When gaseous GaH2(hmds) (name: (bis(trimethylsilyl)amido)dihydridogallium) is calculated with ωB97X-D3(BJ), the Hirshfeld charge of the gallium atom is 0.46 e, the stockholder (Hirshfeld) charge on each H atom attached solely to the central Ga is -0.12 e and the Hirshfeld charge on the hexamethyldisilazide ligand is -0.22 e.